Computed values

r2SCAN+U, at the ground state's structure run on Y7H2O7F5 (P-1, triclinic) finished: estimated depth of the Ce³⁺ 5d level below the conduction band edge = 0.84 eV
r2SCAN+rVV10 run on BaAg2GeS4 (Ama2) finished: formation energy per atom = -0.91 eV atom⁻¹
r2SCAN+rVV10 run on SrSnSe2 (P21/c), (001) surface finished: E_surf = 0.48 J m-2
DFT-r2SCAN run on AgVB2O6 (Cmc21) finished: formation energy per atom = -2.14 eV atom⁻¹
DFT-r2SCAN run on Al4CdP4Se (R3m, rhombohedral) finished: rigidity modulus = 41 GPa, E = 106 GPa
DFT-r2SCAN run on RhRu3 (R-3m, rhombohedral) finished: volume = 13.6 Å³/atom
DFT-r2SCAN run on BaPb6Cu2S8 (P4332) finished: volume = 25.6 Å³/atom
DFT-r2SCAN run on La3CAs(103) surface (Pnma, orthorhombic) finished: E_surf = 0.74 J m-2
an optimally tuned hybrid with spin-orbit coupling run on Mg2Cu3SbO6 (C2/m, monoclinic) finished: computed band gap = 3.10 eV
DFT-r2SCAN run on Hf(CN2)2 (hafnium carbodiimide) (C2/c, monoclinic) finished: density ρ = 3.76 g/cm^3, formation energy ΔE_cp relative to the most competing phases = 44 meV/atom, cohesive energy = 6.44 eV atom⁻¹
DFT-r2SCAN run on PbBaO2 (C2/c, monoclinic) finished: magnetic moment = 0.00 μB/atom
DFT-r2SCAN run on Cu16PtTi20P24Te8 (P-3m1, trigonal) finished: volume = 16.7 Å³/atom
DFT-r2SCAN run on AgPbZn2As3O12 (C2/c, monoclinic) finished: bulk modulus K = 92 GPa
DFT-r2SCAN run on Ti5N4 (P-1, triclinic) finished: bulk modulus K = 244 GPa
r2SCAN+rVV10 run on YTeCl (Pnma, orthorhombic) finished: computed band gap = 1.99 eV
DFT-r2SCAN run on W3Hf5O19(100) surface (C2, monoclinic) finished: E_ads(NH3) on a metal or metalloid ion = -1.74 eV
r2SCAN+rVV10 run on CoZn3 (I4/mmm), (116) surface finished: work function Φ = 4.48 eV
the study of adsorption in HSE06+D4 (starting from r2SCAN's structures) run on Sc2SiSb(010) surface (Cmcm, orthorhombic) finished: ΔE_ads of O (HSE06-D4) = -0.11 eV
r2SCANh run on PbBeMg15Si15As24P8 (P1, triclinic) finished: formation energy per atom = -0.43 eV atom⁻¹
r2SCAN+U+rVV10 run on CuO2 (copper peroxide) (Pbca, orthorhombic) finished: computed band gap = 0.96 eV
r2SCAN+rVV10 run on Bi3NaO8 (C2/m, monoclinic) finished: density ρ = 7.95 g/cm^3, formation energy ΔE_cp relative to the most competing phases = 97 meV/atom, cohesive energy = 3.68 eV atom⁻¹
HSE06+D3 run on RbAl2SbTe2 (P-4m2) finished: formation energy per atom = -0.64 eV atom⁻¹
r2SCAN0 run on MgO (magnesia) (I-43m, cubic) finished: computed E_g (direct) = 6.46 eV, density ρ = 3.64 g/cm^3 [lab value: MgO (magnesia, Fm-3m): band gap = 7.8 eV; MgO (periclase, cubic, Fm-3m): density = 3.6 g/cm³]
DFT-r2SCAN run on ZnZr6Sb2(20-21) surface (P-62m, hexagonal) finished: E_surf = 1.72 J m-2
DFT-r2SCAN run on Zn2Br2ClF(010) surface (Cmc21, orthorhombic) finished: E_surf = 0.02 J m-2
DFT-r2SCAN run on Ag2GaAl2C (P-3m1) finished: density ρ = 6.64 g/cm^3, formation energy ΔE_cp relative to the most competing phases = 109 meV/atom, cohesive energy = 3.90 eV atom⁻¹, density of states at the Fermi energy = 0.21 per eV per atom
r2SCAN+rVV10 run on Nb2KCl9 (P63/mmc, hexagonal) finished: volume = 29.8 Å³/atom
r2SCAN+rVV10 run on ScAuS2 (R-3m, rhombohedral) finished: formation energy per atom = -1.38 eV atom⁻¹
DFT-HSE06 run on Al2GaSrLiN4 (P-1, triclinic) finished: computed E_g (direct) = 4.33 eV, computed band gap including spin-orbit coupling = 4.15 eV
DFT-r2SCAN run on WV12N3 (P-1, triclinic) finished: magnetic moment = 0.00 μB/atom
DFT-r2SCAN run on Mo3Ti2N6 (P63/mcm, hexagonal) finished: formation energy per atom = -1.08 eV atom⁻¹
r2SCAN+U, at the excited state's structure run on Gd9La7Si8O40 (P1, triclinic) finished: Ce³⁺ 5d level depth below the CBM = 0.73 eV